DFT results

| formula | case | functional | remark | electron affinity [eV] |
|---|---|---|---|---|
| Bi2Br5Cl | sheet | WC | doubtful | 4.36 |
| CsKBr2 | thin film exposing the (11-20) face, roughly 7 Å in thickness, outermost Cs sites occupied by Rb | PBE0@PBE | - | 1.18 |